| Crystal | Space group | System | Method | Remark | Net spin on the atom (in its Voronoi cell) [electrons] |
|---|---|---|---|---|---|
| monoclinic HfO2 | P21/c, no. 14 | hafnium-site lutetium, charge 0, spin 1/2, about C1 symmetry, nucleus: Hf with 7 O at 2.04 to 2.22 Å, 2.21 Å from the atom with the most spin | DD-PBE0 on HSE06 geometries | a lower, rearranged state exists | -0.012 |